Ge2PbSn3 (space group Imm2, orthorhombic), (010) slab, 13.4 Å thick layer; DFT-PBEsol; mean nearest-neighbour distance 2.715 Å; slab thickness between the outermost nuclei 12.16 Å; min. internuclear distance 2.663 Å
Ge3Si3Sn (space group Imm2, orthorhombic); DFT-PBE; a-axis lattice constant 4.065 Å; b-axis length 4.069 Å; cell parameter along the c axis 40.30 Å
ordered WGe0.5Si1.5 (space group Amm2, orthorhombic); DFT (LDA); DOS near E_F (about ±0.2 eV) 0.122 states/eV per atom
ordered Ga0.8Al0.2As (space group I-4, tetragonal); PET-OMat-S+D3(BJ) (machine-learned potential) (remark: without LO-TO splitting); highest-frequency Γ mode without LO–TO splitting 350 cm-1
η2-AlCu (space group C2/m), (100) surface, 6.0 Å film; DFT-r2SCAN; surface energy σ 1.6 J m⁻²
Al3B8Mg (space group P6/mmm, hexagonal), neutral vacant Al site (site 2 of 2), pure-element reservoirs, 48-atom supercell; DFT-PBE (remark: doubtful); formation energy E_f 0.1 eV
TaTe8Zr3 (space group P2/m, monoclinic), freestanding sheet, 2 layers thick; PBE+D3(BJ); energy of cleavage 0.6 J m⁻²
CoPtNi (space group I4mm); DFT-PBE; DOS near E_F (about ±0.2 eV) 1.081 states/eV per atom; Fermi velocity averaged over the Fermi surface 3.285 10⁵ m/s; near-E_F spin polarization -65.50 %; highest spin magnetic moment among all atomic sites 1.847 Bohr magnetons
TiIrO4 (space group Cmmm); DFT-PBEsol; V/N 11 Å^3/atom
CuPt-ordered Ga0.5Al0.5As; PBE+D3; calculated maximum gap around the Fermi energy 0.640 eV; calculated occupied-unoccupied gap 0.640 eV
orthorhombic PdS2 (space group Pbca), sheet, 1 layer; MACE-MPA-0 (machine-learned potential) (remark: doubtful: it includes the strain energy of another functional's geometry); formation energy per atom -0.2 eV per atom
ordered Hf0.5Zr0.5 (space group P-6m2, hexagonal), (11-20) slab, 6.3 Å thick layer; AM05 (remark: doubtful); DOS near E_F (about ±0.2 eV) 1.065 states/eV per atom